PBE0-D3(BJ)//ωB97X-D3(BJ) gives the gas-phase dissociative ionization e⁻ + SiMeI3 → SiMeI2⁺ + I + 2 e⁻ (remark: not checked against measurements) a thermochemical threshold energy at 0 K of 10.03 eV.

vdW-DF2 predicts that MoF$_6$ on clean Rh(111) (coverage 1.01 × 10¹⁴ cm⁻², molecular state) has a shortest bond from adsorbate Mo to surface Rh of 2.37 Å.

DFT-r2SCAN predicts that slip by 1/3[-12-10] on (10-10) in GaN (P6$_3$mc, no. 186) (glide-plane interlayer distance 1.83 Å, biaxially compressed by 2% parallel to the slip plane) has a slip vector length of 3.120 Å.

DFT-r2SCAN predicts that O on C's site in 4H-SiC (P63mc) (4H polytype, charge +2, C3v symmetry) has a mean distance from O to 4 Si neighbours (for the defect's O) of 2.005 Å and a net spin moment of 0 μB.